DFT results

trigonal AuAl3P4 [P3m1, No. 156] was studied in PET-OMat-S (machine-learned potential), where its K0 equals 81 GPa.